Computed values

Mn (Im-3m, no. 229) | r2SCAN | bulk modulus: 79 GPa [observed: Mn (I-43m): bulk modulus 123.56 GPa (298 K)]
Au2 Pt4 Si7 (C2/m, no. 12) | r2SCAN | Au-site V_zz: 12.7 ×10²¹ V/m² | (V_xx − V_yy)/V_zz at the Au site: 0.88 | Au quadrupolar coupling constant C_Q (absolute value): 167 MHz | highest Au NQR frequency: 93.9 MHz
Br6 Cr1 Cs2 K1 (Fm-3m, no. 225) | r2SCAN with spin–orbit coupling | Br orbital moment for magnetization along [1 1 −1]: 0.002 μB | Br orbital moment for magnetization along [1 −1 0]: 0.002 μB
As2 O6 S1 (P2₁2₁2, no. 18) | r2SCAN+rVV10 | O a-axis RMS displacement at 298 K: 0.162 Å | rms displacement of O along the b axis at 298 K: 0.134 Å | root-mean-square displacement of oxygen along the c axis at 298 K: 0.169 Å